[r2SCAN meta-GGA] Fe5N [P2/m]: density = 7.30 g/cm³, energy above competing phases = 23 meV/atom, states at Fermi level = 0.32 per eV per atom